Simulation summary

[WC] In2Ga2P3As [P3m1, trigonal], neutral antisite In on the P sublattice (site 5 of 6), calculated in a cell of 48 atoms (remark: doubtful): net spin moment of the cell = 0.111 μB, largest spin moment on one atom = 0.009 μB
[DFT-HSE06] ZrInSn [Cmcm], neutral Zr vacancy, 36-atom cell, from the pure elements (remark: doubtful: it includes the strain energy of another functional's geometry): formation energy = 2.12 eV